Computed values

When Al3BN4 (space group I-42m) is calculated with hybrid DFT (HSE06), the calculated direct band gap is 4.25 eV. When CoCr2O4 spinel is calculated with DFT (r2SCAN), the net magnetic moment μ is 0.43 μ_B/atom. Experimentally, it has a saturation moment per atom of 0.0257 μB (spinel). When BeCrO4 (space group Cc) is calculated with r2SCAN+U, the formation energy from the elements is -2.04 eV per atom. We ran hybrid DFT (HSE06) on Ba1 O6 Ta2 (space group P4/mmm) and found that its calculated direct band gap is 4.02 eV. Experiment gives Ba1 O6 Ta2 (tetragonal, P4/mbm) a band gap of 3.8 eV.